Within PBEsol+D3(BJ), ordered Mg0.25Zn0.75Se (Pm, #6) is found to have a lowest zone-center optical phonon frequency (negative if imaginary) of 43.90 cm-1. Within DFT-PBEsol, MgIn2Te4 (P-42m) is found to have a lowest zone-center optical phonon frequency (negative if imaginary) of 39.44 cm-1. Ta2Se3 (P21/m, #11) was studied in DFT-PBEsol, where its lowest zone-center optical phonon frequency (negative if imaginary) equals 79.36 cm-1. CdHg3Te4 (R3m) (at 2 GPa) was studied in DFT (r2SCAN), where its lowest zone-center optical phonon frequency (negative if imaginary) equals 15.10 cm-1. Within DFT (r2SCAN), SnCaTe2 (P4/mmm, #123) is found to have a lowest zone-center optical phonon frequency (negative if imaginary) of -40.68 cm-1. Within DFT (r2SCAN), BiHgOTe (Cmme, #67) (at 1.5 gigapascals) is found to have a lowest zone-center optical phonon frequency (negative if imaginary) of -61.93 cm-1. Within DFT-PBEsol, Al8P5Sb3 (Pm) is found to have a lowest zone-center optical phonon frequency (negative if imaginary) of 32.75 cm-1. MoHfSe2Te2 (P-6m2, #187) was studied in DFT (LDA), where its lowest zone-center optical phonon frequency (negative if imaginary) equals 25.31 cm-1.